1. In1 N4 Sc2 Y1 (No. 123): r²SCAN electron effective mass 0.29 m_e
2. Cd1 S1 Se1 Zn1 (No. 156): GGA-PBE bulk modulus 52 GPa